{"formula": "C diffusing along the Σ11 (113)[1-10] STGB of fcc Au", "xc": "RPBE", "remark": "the same calculation in r2SCAN missed its lab check", "E_seg relative to the most stable bulk Au site (negative = bound) [eV]": -0.43}